Within r2SCAN+rVV10, the etch step (*Ge)GeF3 + H2O(g) → *GeH + GeF3(OH)(g) (H2O breaking the last Ge-Ge back bond; once the site has reacted with 2 HF) on (111)-oriented germanium in which every top surface atom carries one H atom (1.25 nm² supercell) (remark: may include the relief of strain in an etched pit) is found to have a Δμ per cell along the outward normal (final minus initial surface, any gaseous product removed) of 0.51 e Å.
Within r2SCAN+rVV10, the reaction O-Ta(NMe2)4* + OH → O-Ta(NMe2)3(NMeCH2)* + H2O (hydrogen abstraction by a radical; following O-H* + Ta(NMe2)5 → O-Ta(NMe2)4* + HNMe2; the grafted Ta is bonded to one O of the surface) on α-cristobalite SiO2(101) at a hydroxyl coverage of 4.9 nm⁻² (one OH per silanol Si) (1.63 nm² surface cell) is found to have a reaction-induced change in the cell's outward surface dipole, with any gaseous byproduct removed, relative to the surface before the step of -0.04 e Å.
The reaction AlMe2(OiPr) → AlMe(OiPr)* + Me* (dissociative adsorption) on bare m-HfO2(-111) (1.31 nm² surface cell) was studied in r2SCAN+rVV10, where its Δμ⊥ of the cell (outward), products adsorbed relative to the surface before the step equals 0.05 e Å.
Within r2SCAN+rVV10, the reaction Sn(NMe2)4 → Sn(NMe2)3* + NMe2* (dissociative adsorption) on bare monoclinic ZrO2(-111) (1.33 nm² cell) is found to have a Δμ⊥ of the cell (outward), products adsorbed relative to the surface before the step of 0.55 e Å.
The reaction ZnEt2 → ZnEt* + Et* (dissociative adsorption) on 1L h-BN (1.35 nm² surface cell) was studied in r2SCAN+rVV10, where its Δμ⊥ of the cell (outward), products adsorbed relative to the surface before the step equals 0.31 e Å.
Within r2SCAN+rVV10, the etch step (*N)3Si(NH2) + HF(g) + NH3(g) → (*N)2SiF(NH2) + *NH + NH3(g) (HF breaking the Si-N back bond, with NH3 as the proton's relay) on NH2/NH-terminated β-Si3N4(10-10) (4.5 NH2/nm², 4.5 NH/nm²) (1.32 nm² supercell) is found to have a Δμ per cell along the outward normal (final minus initial surface, any gaseous product removed) of -0.12 e Å.
Within r2SCAN+rVV10, the etch step (*Ge)(*Si)(*SiCl)GeCl + H(g) → (*Si)(*SiCl)GeHCl + *Ge• (H• breaking the Ge-Ge back bond) on Cl-terminated Si0.5Ge0.5(100)-(2×1) with one Cl per dimer atom (at a site with one Ge that starts bonded to Cl at 2.16, Si at 2.40, Si at 2.47 and Ge at 2.44 Å, whose 2.44 Å bond breaks, 1.22 nm² cell) (remark: one random arrangement of the alloy) is found to have a shift in the cell's outward dipole moment in the adsorbed-product state, referenced to the surface before the step of 0.03 e Å.
Within r2SCAN+rVV10, the etch step (*Si)2(*SiH)SiF + HF(g) → (*Si)(*SiH)SiF2 + *SiH (HF breaking the Si-Si back bond; doped with P; P in place of a subsurface Si, two bonds from the site) on Si(100)-(2×1), with one H on each dimer atom (1.18 nm² cell) (remark: a state is metallic, and so sensitive to the k-mesh; for very heavy doping, and the dopant's effect is uncertain by about 0.1 eV) is found to have a shift in the cell's outward dipole moment in the adsorbed-product state, referenced to the surface before the step of -0.06 e Å.